According to r2SCAN + defect scattering theory, Ir on Si's site in NiSi (Pnma) (remark: not checked against measurements) has a Tr(Δρ0)/(3c) (c → 0) of 27.1 μΩ cm per at.%, a residual resistivity increase per at.% of defects along [100], dilute limit of 17.4 μΩ cm per at.%, a specific residual resistivity along the b axis (dilute limit) of 26.3 μΩ cm per at.% and an out-of-plane (c-axis) residual resistivity per at.%, dilute limit of 37.6 μΩ cm per at.%.
At the r2SCAN meta-GGA level, rhombohedral lithium metaniobate (LiNbO3) (#161) (LiNbO3-type phase, under pure shear stress on (0001) along [-1100]) shows a Cauchy shear stress at 18.9% shear strain of 10.9 GPa, a Cauchy shear stress at 21% shear strain of 10.7 GPa and a Cauchy shear stress at 24.5% shear strain of 10.2 GPa.
At the ωB97M-V//r2SCAN+rVV10 level, HF adsorbed on hydroxylated β-Ga2O3(010), with 5.8 terminal OH and 5.8 bridging OH per nm² (coverage 0.73 per nm², reacted: split into F (on Ga) and OH2 (with OH from the surface, unbound), 1 F-H bond opened) (remark: not checked against measurements; other products may be lower) shows a reactive adsorption energy from the gas (negative if exothermic) of -1.18 eV.
According to ωB97M-V//ωB97X-D3(BJ), the reaction Pt(C2H4)(CO)3(g) → Pt(C2H4)(CO)2(g) + CO(g) (remark: not checked against measurements) has a bond dissociation energy at 0 K of 0.13 eV.
At the ωB97M-V//ωB97X-D3(BJ) level, the gas-phase dissociation W(CO)3 → W(CO)2 + CO (remark: not checked against measurements) shows a bond dissociation energy at 0 K of 2.59 eV.
According to DLPNO-CCSD(T)/CBS//B3LYP-D4 plus ωB97M-V/SMD solvation, the aqueous cleavage of the Ge-Si bond of GeHF2-SiH3 (a cluster model of SiGe) by OH⁻ (3 further explicit waters, etchant at 1 mol/L, associative path) (remark: this method missed its lab check; no saddle was found, so a constrained structure stands in for it; in ωB97M-V/SMD it lies below a neighboring minimum, so is no barrier from that side) has a G_rel of the 1st TS (forming Ge–O bond, 25 °C, zero at separated reactants) of 32.2 kJ/mol.
According to r2SCAN meta-GGA, the (0001) twin boundary in WC-type WC (remark: not checked against measurements) has a work of separation per unit area of 9.18 J m⁻².
According to rev-vdW-DF2//r2SCAN+rVV10, the reaction Mo(CO)5* + H2 → Mo(CO)4(H2)* + CO on AlN(0001), with NH2 on three in four of the top Al atoms and NH3 on the rest, carrying the product of Mo(CO)6 → Mo(CO)5* + CO (cell footprint 1.00 nm²) (remark: not checked against measurements; the polar slab has an unscreened field) has a ΔEr for forming the adsorbed products from the non-interacting reactants of 0.98 eV, a ΔE_rxn (separated reactants → separated products) of 1.15 eV and a product desorption energy of 0.16 eV.
According to r2SCAN+rVV10//rev-vdW-DF2, the reaction AlH(CH3)2Br* → AlH(CH3)2* + Br* on Al-terminated Al3Ti(110) (remark: this method puts whole depositions too far uphill) has a surface reaction energy ΔE, each adsorbate in its own cell of 0.05 eV.
According to r2SCAN meta-GGA, an In atom (bonded to 6 O at 2.04 to 2.48 Å) in amorphous 5:1:3 indium-gallium-zinc oxide (quenched sample no. 4, free of defects) (remark: such values missed their lab check, which had only other elements; a learned potential made the glass; the sign means little, as η is near 1) has a ¹¹⁵In quadrupole coupling C_Q (eQV_zz/h) of -334 MHz and an asymmetry parameter of the nuclear quadrupole interaction of 0.93.
At the r2SCAN+rVV10 level, the reaction O-AlMe(OiPr)* + O3 → O-Al(OiPr)(OOOMe)* (oxidant's insertion; following O-H* + AlMe2(OiPr) → O-AlMe(OiPr)* + CH4; the grafted Al is bonded to one O and one OH of the surface) on hydroxylated α-Al2O3(0001) with 15.3 bridging OH/nm² (cell cross-section 1.37 nm² parallel to the surface) shows a ΔZPE of reaction (separated reactants → product) of 0.18 eV.
At the r2SCAN meta-GGA level, a Ga atom (neighbours O at 1.80, 1.81 and 1.84 Å; H at 1.70 Å; nearest metal Zn at 3.02 Å; 1.7 Å from the defect) at an O vacancy holding one H (charge -1; as H on metal; the missing O was bonded to 1 In, 1 Ga and 2 Zn; nearest metals Ga at 1.9 Å, Zn at 2.1 Å, In at 2.3 Å, Ga at 2.4 Å and Zn at 2.5 Å) in melt-quenched amorphous InGaZnO4 (quench rate 270 K/ps) (remark: not checked against measurements; a learned potential made the glass; metals trap two of the electrons, and in HSE06 such forms are almost never as stable as charge +1; without the cell's charged background, about 0.2 eV higher per unit of positive charge; with the core hole its sign may differ) shows a Ga 1s BE shift (initial state only) vs. mean Ga BE of the defect-free film of 0.15 eV and an initial-state gallium 1s core-electron binding energy minus that of the same atom without the defect of 0.49 eV.
At the r2SCAN with HSE06 band edges level, a Pb_C center in diamond (carbon) (μi = μi(pure element) for every species) (remark: not converged with the cell's size; not checked against measurements) shows a midgap formation energy of 17.44 eV and a favored charge state for the Fermi level at the gap center of 0.00 e.
At the HISS level, interstitial H in amorphous In-Zn oxide (In:Zn = 1:2) (156-atom sample no. 4) (remark: a learned potential made the glass; not checked against measurements) shows a charge transition level ε(+1/-1) below the CBM using the lowest-energy site of each charge state (-1 state restricted to the hydride) of -0.84 eV and a +1/-1 transition level depth below the conduction band edge, from the global-minimum site of each charge state of -0.59 eV.
At the r2SCAN + Landauer transport level, the Σ51 (117)[1-10] symmetric tilt grain boundary in rock-salt TiN (remark: this method missed its lab check on pure metals' clean boundaries; may not be converged) shows a RA product of 1.82 fΩ m², a ⟨R⟩, average electron reflection probability of 67.9 % and a Landauer conductance divided by cross-sectional area of 0.3724 ×10¹⁵ S/m².
At the ωB97M-V//r2SCAN+rVV10 level, the reaction O-H* + Sn(OMe)4 → O-Sn(OMe)3* + MeOH (first ligand exchange) on hydroxylated wz-ZnO(0001) with 5.6 bridging OH per nm² (cell cross-section 1.08 nm² parallel to the surface) (remark: r2SCAN+rVV10 missed its lab check on barriers; other bonds change too; the polar slab has an unscreened field) shows an activation barrier relative to the adsorbed state of 0.72 eV and an overall reaction barrier, maximum energy rise from any state to a subsequent state, including product desorption of 1.26 eV.
According to B2GP-PLYP-D3(BJ)//ωB97X-D3(BJ), electron-induced heterolytic cleavage of an isolated GeH2Br molecule into Br⁻ and the ion–neutral complex GeH2⁺ (remark: not checked against measurements) has a 0 K thermochemical limit for the reaction of 8.00 eV.
According to r2SCAN+rVV10, an N vacancy near the interface of h-BN on monolayer MoS2 (5.1 Å into the h-BN from interface 2, at a site bonded to 3 B) (remark: one site in one model; shallow levels aren't counted) has a stable charge state across the band gap of monolayer MoS2 of 1 e.
According to HSE06 on r2SCAN geometries, the metal with the most spin at an O vacancy holding one H (charge 0; with one electron trapped on metals) in amorphous In-Ga oxide (In:Ga = 1:2) (remark: not checked against measurements; a learned potential made the glass; this method's Ga and In couplings were 30 to 70% too small in two measured radicals; the isotropic part lacks core polarization; such forms are almost never the stable ones) has an isotropic ¹¹⁵In hyperfine coupling (mean over 4 sites where that is In) of 6655 MHz, an A_iso(¹¹⁵In) (min. of 4 sites where that metal is In) of 2667 MHz, an isotropic ¹¹⁵In HFCC (maximum over 4 sites with In as that atom) of 9128 MHz and a scatter (1σ) of the isotropic ¹¹⁵In hyperfine coupling (over 4 sites where that is In) of 2795 MHz.
At the optB88-vdW//rev-vdW-DF2 level, the reaction Ir(cyclo[CH2CHCHCHCHCH])(MeCp)* → Ir(MeCp)* + cyclo[CH2CHCHCHCHCH]* on Ir(111) (remark: this method puts whole depositions too far uphill) shows a surface reaction energy ΔE, each adsorbate in its own cell of -0.82 eV.
At the ωB97M-V//ωB97X-D3(BJ) level, the gas-phase dissociation Rh(O2CH)⁻ → Rh + O2CH⁻ (remark: not checked against measurements; a ground state's spin is unsure; an atom's spin-orbit lowering may be too small) shows a dissociation energy D_0 of 1.36 eV.
At the ωB97M-V//ωB97X-D3(BJ) level, the gas-phase reaction Si(OCH3)3(CH2CH2CH3) + SiH3OH → Si(OCH3)2(OSiH3)(CH2CH2CH3) + CH3OH (second reactant: a molecular model of a lone silanol, in its smallest model; surface modeled: silica) (remark: not checked against measurements) shows a ΔH of reaction at 298 K of -20.9 kJ/mol, a reaction Gibbs energy ΔrG at 100 °C and 1 bar of -18.9 kJ/mol, a reaction Gibbs energy ΔrG at 200 °C and 1 bar of -18.0 kJ/mol, a reaction Gibbs energy ΔrG at 300 °C and 1 bar of -17.0 kJ/mol and a reaction Gibbs energy ΔrG at 400 °C and 1 bar of -16.0 kJ/mol.
At the ωB97M-V//ωB97X-D3(BJ) level, the gas-phase dissociation MoF5(NH2)⁺ → MoF5⁺ + NH2 (remark: not checked against measurements) shows a dissociation energy D_0 of 1.94 eV.
According to harmonic transition-state theory on RPBE//rev-vdW-DF2, CHCHCHCHC* dissociation to CHCHCCHC* + H* at the (0001) surface of cobalt has a log₁₀ of the forward rate constant kf (s⁻¹) at 200 °C of 6.7, a log₁₀ of the forward rate constant kf (s⁻¹) at 300 °C of 7.8, a log₁₀ of the forward rate constant kf (s⁻¹) at 400 °C of 8.6 and a 300 °C reverse rate constant per site at unit coverages, log10(k/s⁻¹) of 8.7.